{"compound": "TiMo2NbC4", "space_group": "P-1", "system": "neutral Nb-on-Mo antisite, 32-atom cell, from the pure elements", "method": "r2SCAN", "formation energy [eV]": -1.27}
{"compound": "HfSiO4", "space_group": "I41/amd", "system": "In substituting for Si, 1 in 8", "measured": "undoped HfSiO4 (amorphous): band gap 6.0 eV", "method": "r2SCAN", "calculated widest gap near the Fermi level [eV]": 5.369, "calculated gap between filled and empty levels [eV]": 0.000}
{"compound": "MgSc4PdCu2", "space_group": "R-3m, no. 166", "system": "(11-20) surface plane, 9.3 Å thick", "method": "PET-OMAD-S (machine-learned potential)", "surface energy [J/m2]": 1.14}
{"compound": "hP12-WB2", "space_group": "P63/mmc", "system": "V substituting for W, 1 in 16", "method": "PBEsol", "substitution energy [eV]": -1.25}